First-principles data

With DFT-PBEsol, we obtain for ordered CsMg0.5Zn0.5As0.75P0.25 (Fmm2, orthorhombic) a formation energy of -0.55 eV per atom.

Calculations on ordered Mg0.75Zn0.25O (P3m1, trigonal) (+2% uniaxial strain along [0001]) with DFT-r2SCAN yield a volume of 11.9 Å³ per atom.

Calculations on InAuRhY (Pmmm, orthorhombic) with DFT-r2SCAN yield a density of 10.65 g/cm³, a mean distance to the nearest neighbour of 2.898 Å, a lattice constant a of 3.579 Å, a lattice constant b of 4.559 Å, a lattice constant c of 4.813 Å and a mean distance from the In site to its 12 nearest neighbours of 3.070 Å.

With DFT-PBEsol, we obtain for Al3BN3P (P3m1, trigonal) a calculated band gap of 1.41 eV.